When C₁₆H₁₁ClO (P1) is calculated with r2SCAN+D3(BJ) (remark: doubtful), the electron effective mass m* is 5.79 m₀. We ran rVV10 on C6F8O4 (P-1) (remark: doubtful) and found that its electron effective mass m* is 5.26 m₀. We ran r2SCAN+D3(BJ) on Y2CBrCl (Cm) (Cm order) (remark: doubtful) and found that its electron effective mass m* is 0.56 m₀. We ran DFT (r2SCAN) on SrTa2O6 (P-31m) (+1.2% biaxial strain in the (10-10) plane) (remark: doubtful) and found that its electron effective mass m* is 1.56 m₀. When C₂₆H₂₆S₂ (P-1) is calculated with DFT (LDA) (remark: doubtful), the electron effective mass m* is 3.24 m₀. We ran DFT (r2SCAN) on AgPbSeF (P4/nmm) (remark: doubtful: two programs disagree under PBEsol) and found that its electron effective mass m* is 0.71 m₀. When C₁₀H₁₀Br₂N₂ (P-1) (at 2 GPa) is calculated with EV93, the electron effective mass m* is 2.13 m₀. We ran LAK on Mn4Si7 (P-4c2) (-1.6% uniaxial strain along [001]) and found that its electron effective mass m* is 1.80 m₀. We ran DFT-PBEsol on Be₂Sn₂P₃As (C2) and found that its electron effective mass m* is 0.31 m₀. When CdMg₂SSe₂ (Imm2) is calculated with DFT-PBEsol, the electron effective mass m* is 0.18 m₀. When Y₂Se₃ (P-3m1) (+0.75% shear strain between [1-100] and [0001]) is calculated with DFT (LDA) (remark: doubtful), the electron effective mass m* is 0.38 m₀. We ran DFT (r2SCAN) on PNi2GaO6 (R3) and found that its electron effective mass m* is 0.41 m₀.